Computed values

* the reaction H2O2* → 2 OH* on Ir(111) precovered with 1.9 hfac per nm², 1.61 nm² cell, hfac: hexafluoroacetylacetonate: RPBE//rev-vdW-DF2 (remark: the layer rearranges into a higher form than its reference, and a lower one may exist; the saddle has no imaginary mode on a rigid slab; the saddle is mainly another motion than the bond's breaking) activation energy of the reverse reaction from the separately adsorbed products 1.98 eV
* transfer of one hydrogen atom from NH3* to the surface, leaving NH2*, on Mo(321) initially covered with 2.4 Cp rings/nm², slab area 1.67 × 10⁻¹⁴ cm² per cell: optB88-vdW//rev-vdW-DF2 (remark: the same calculation in rev-vdW-DF2 missed its lab check on clean surfaces' barriers; the layer rearranges into a lower form than its reference; the layer has a lower arrangement that the search missed) activation energy of the reverse reaction from the separately adsorbed products 2.15 eV
* elementary step H2O* + F* ⟶ HF* + OH* on F-precovered Ru(0001) at 11.8 F per nm², slab area 1.02 × 10⁻¹⁴ cm² per cell: r2SCAN+rVV10//rev-vdW-DF2 (remark: the same calculation in rev-vdW-DF2 missed its lab check on clean surfaces' barriers; an adsorbed state may be short-lived) activation energy of the reverse reaction from the separately adsorbed products 0.71 eV
* HCHO* → CH2* + O* on Rh(111) precovered with 9.9 CO/nm², slab area 1.01 × 10⁻¹⁴ cm² per cell: RPBE//rev-vdW-DF2 activation energy of the reverse reaction from the separately adsorbed products 1.23 eV, transition-state energy relative to the gas-phase reactant 2.03 eV, ΔEa,app (covered − clean), with gas-phase reference states 1.25 eV